First-principles data

According to DFT (r2SCAN), In2MnPd3 (space group Cmmm, no. 65) has a formation enthalpy of -0.55 eV/atom.

According to DFT (r2SCAN), Ce4ClS3 (space group Cmmm, no. 65) has a formation enthalpy of -2.20 eV/atom.